Calculated properties

With r2SCAN+rVV10, we obtain for C4H20MnN4Te2 in C2/c a convex hull distance ΔE$_{hull}$ of 59 meV/atom, an energy of cohesion of 3.65 eV per atom, a mass per unit volume of 2.37 g/cm³ and a spin-orbit-corrected formation energy per atom of -0.251 eV per atom.

Calculations on CaFeGe$_2$ in P2$_1$/m with DFT (r2SCAN) yield a nearest-neighbour Fe–Ge distance of 2.34 Å and a nearest-neighbour Ca–Ge distance of 3.07 Å.